Computed values

[DFT (r2SCAN)] ZnCd5S4Se2 in Cm, neutral Cd vacancy (VCd) (site 4 of 5), 24-atom cell, μi = μi(pure element): E_f = 4.26 eV
[MACE-MPA-0 (machine-learned potential)] Al2GaBAs4 in Pmm2, neutral antisite As on the Al sublattice (AsAl), 64-atom cell, μi = μi(pure element): E_f = 1.61 eV
[rVV10] ordered SnS0.75Se0.25Te in P3m1, neutral Te vacancy (VTe) (site 1 of 4), 36-atom cell, μi = μi(pure element) (remark: doubtful: the cells may differ in a second way, such as a distortion that only some of them made, so their differences needn't come from the stated change): E_f = -0.85 eV
[DFT (PBEsol)] La5As4Bi in R-3m, neutral La vacancy (VLa) (site 2 of 3), 40-atom cell, μi = μi(pure element): E_f = 5.51 eV
[r2SCAN+SOC] Sn2Ge4SeTe5 in Pm, neutral Te vacancy (site 3 of 5), 24-atom cell, from the pure elements (remark: doubtful: it includes the strain energy of another functional's geometry): E_f = 1.20 eV
[WC] Pt3SeTe5 in P31m, neutral Te vacancy (VTe) (site 2 of 2), 27-atom cell, μi = μi(pure element) (remark: doubtful: it includes the strain energy of another functional's geometry): E_f = 2.42 eV
[mBEEF] Sr7Pd2Ag2 in Imm2, neutral Sr vacancy (next to 3 Ag and 2 Pd), 33-atom cell, from the pure elements (remark: doubtful: it includes the strain energy of another functional's geometry): E_f = 1.06 eV
[AM05] RhNaSe2 in R-3m, neutral antisite Se on the Rh sublattice (SeRh), 28-atom cell, μi = μi(pure element) (remark: doubtful: it includes the strain energy of another functional's geometry): E_f = 1.83 eV
[hybrid DFT (HSE06)] ordered Ga0.5Al0.5P in P21/m, neutral antisite P on the Ga sublattice (PGa), 32-atom cell, μi = μi(pure element) (remark: doubtful: it includes the strain energy of another functional's geometry): E_f = 2.20 eV
[MACE-MPA-0 (machine-learned potential)] pseudo-hollandite Cr5TlS8, neutral S vacancy (VS) (site 2 of 4), 28-atom cell, μi = μi(pure element) (remark: not the ground state): E_f = 2.63 eV
[MACE-MPA-0 (machine-learned potential)] Al4Fe3 in C2/m, neutral Fe vacancy (VFe) (next to 8 Al and 4 Fe), 42-atom supercell, Al-rich conditions: E_f = 1.17 eV
[SG4] InZr3N2 in P63/mmc, neutral Zr vacancy (VZr) (3-fold site), 36-atom cell, μi = μi(pure element) (remark: doubtful: it includes the strain energy of another functional's geometry): E_f = 3.01 eV
[MS-B86bl] Ge7Si5 in Pm, neutral Ge vacancy (VGe) (site 5 of 7), 24-atom supercell, Ge-rich conditions (remark: doubtful: it includes the strain energy of another functional's geometry): E_f = 3.10 eV
[DFT (r2SCAN)] ordered CoNiSi1.5Ge2.5 in Cm, neutral Si vacancy (VSi) (site 3 of 3), 36-atom cell, μi = μi(pure element): E_f = 1.33 eV
[hybrid DFT (HSE06)] VTi2HfSi8 in P1, neutral Ti vacancy (Vac_Ti) (site 2 of 2), 36-atom cell, μi = μi(pure element) (remark: doubtful: it includes the strain energy of another functional's geometry): E_f = 2.55 eV
[hybrid DFT (HSE06)] VNbGe2Sb2 in P4mm, neutral antisite Sb on the vanadium sublattice (Sb_V), 24-atom cell, μi = μi(pure element) (remark: doubtful: it includes the strain energy of another functional's geometry): E_f = 4.94 eV
[MACE-MPA-0 (machine-learned potential)] Hf3IrAu2Al3 in P31m, neutral Au vacancy, 27-atom cell, from the pure elements: E_f = 2.52 eV
[HSE06+D3(BJ)] Sn3Ta2Se10 in P-3m1, neutral antisite Ta on the Sn sublattice (TaSn) (site 2 of 2), 45-atom cell, μi = μi(pure element) (remark: doubtful: it includes the strain energy of another functional's geometry): E_f = -0.86 eV
[DFT (r2SCAN)] La3GeN in C2/m, neutral H interstitial, 30-atom cell, from the pure elements: E_f = -0.24 eV
[r2SCAN+SOC] YLa2Mg in C2/m, neutral La vacancy (VLa) (13-fold site), 32-atom cell, μi = μi(pure element) (remark: doubtful: it includes the strain energy of another functional's geometry): E_f = 1.90 eV
[BEEF-vdW] Cu5Co6Ru in Pm, neutral Cu vacancy (VCu) (next to 5 Co and 7 Cu), 48-atom cell, μi = μi(pure element) (remark: doubtful: it includes the strain energy of another functional's geometry): E_f = 1.14 eV
[DFT (r2SCAN)] Cs2Se2O5 in P1, neutral Cs vacancy (7-fold site), 27-atom cell, from the pure elements (remark: doubtful: it includes the strain energy of another functional's geometry): E_f = 5.07 eV
[PET-OMat-S (machine-learned potential)] Ni3Mo in Pm-3n, neutral antisite Mo on the Ni sublattice (MoNi), 32-atom supercell, Ni-rich conditions: E_f = 1.38 eV
[SCAN+rVV10] ordered Sc0.75Ga0.25N in C2/m, neutral Ga vacancy (VGa), 32-atom cell, μi = μi(pure element) (remark: doubtful: it includes the strain energy of another functional's geometry): E_f = 5.88 eV